Pd<sub>2</sub>CuIn (P-6m2, hexagonal) / PBEsol / density of states within about 0.2 eV of the Fermi energy: 0.414 states/eV per atom / average v<sub>F</sub>: 6.363 10⁵ m/s / Drude plasma energy ħω_p averaged over directions: 5.622 eV / intraband plasma energy for polarisation parallel to the basal plane: 5.520 eV / free-carrier plasma energy in the c direction: 5.820 eV / (ρλ)_avg over directions: 11.11 10⁻¹⁶ Ω m²
AuCu3-type ScIn3 (Pm-3m) / r2SCAN / density of states within about 0.2 eV of the Fermi energy: 0.465 states/eV per atom / average v<sub>F</sub>: 6.138 10⁵ m/s / Drude plasma energy ħω_p averaged over directions: 6.279 eV / (ρλ)_avg over directions: 10.75 10⁻¹⁶ Ω m²